{"compound": "CsBa₃CN₅F₄", "space_group": "Cmme, No. 67", "method": "r²SCAN+rVV10", "modulus of rigidity [GPa]": 16, "Young's modulus [GPa]": 43}
{"compound": "YSbSi₂As₈Te₆", "space_group": "P3, No. 143", "system": "interstitial H atom", "method": "the study of a defect (r²SCAN+rVV10, against HSE06's band edges)", "defect formation energy at mid-gap under the most favorable growth conditions [eV]": 1.35}
{"compound": "V₃La₂K₃O₁₂", "space_group": "Ia-3d, No. 230", "method": "r2SCAN", "formation energy from the elements [eV per atom]": -2.9}
{"compound": "Ba₂TeS", "space_group": "R-3m, No. 166", "method": "r²SCAN+rVV10", "total magnetic moment per atom [μ_B/atom]": 0.0}
{"compound": "NaAuS₂O₈", "space_group": "P2₁/c, No. 14", "method": "r2SCAN", "self-trapped hole (STH) level above E_v [eV]": 1.60, "energy gain upon hole self-trapping [eV]": 0.57}
{"compound": "Ni₂₃Y₆", "space_group": "P3m1, No. 156", "method": "r2SCAN", "formation energy from the elements [eV per atom]": -0.3}
{"compound": "AgAcBaTe₃", "space_group": "Pnma, No. 62", "method": "an optimally tuned hybrid with spin-orbit coupling", "theoretical energy band gap [eV]": 2.0}
{"compound": "PbSO₃F₄", "space_group": "P2₁3, No. 198", "method": "r2SCAN", "B_0 [GPa]": 18}
{"compound": "Ta₁₅C₁₄(0 0 1) surface", "space_group": "Immm, No. 71", "method": "r2SCAN", "WF [eV]": 3.4}
{"compound": "AlCuYLi", "space_group": "F-43m, No. 216", "method": "r2SCAN", "total magnetic moment per atom [μ_B/atom]": 0.0}
{"compound": "La3Ga3Mo2O12", "space_group": "Ia-3d", "method": "r2SCAN", "largest local moment [Bohr magnetons]": 1.70, "magnetisation μ_0M [T]": 0.00, "energy of the lowest non-ferromagnetic order relative to the ferromagnetic state [meV per magnetic atom]": -8}
{"compound": "InGaSn2", "space_group": "I-42d", "method": "r²SCAN+rVV10", "mass density [g/cm^3]": 6.94, "energy above the convex hull of competing phases [meV per atom]": 124, "cohesive energy (E_coh) [eV per atom]": 3.03, "DOS at E_F [per eV per atom]": 0.45}
{"compound": "Sr₄Hf₃SiB₈O₂₄", "space_group": "R-3, No. 148", "method": "r²SCAN+rVV10", "modulus of rigidity [GPa]": 53, "Young's modulus [GPa]": 139}
{"compound": "AlGaN₂", "space_group": "Pna2₁, No. 33", "method": "an optimally tuned hybrid with spin-orbit coupling", "theoretical energy band gap [eV]": 5.0}
{"compound": "Be₂TeSe", "space_group": "R3m, No. 160", "method": "HSE06+D3", "formation energy from the elements [eV per atom]": -0.6}
{"compound": "Zr₂HfN", "space_group": "Cmc2₁, No. 36", "method": "r2SCAN", "modulus of rigidity [GPa]": 78, "Young's modulus [GPa]": 198}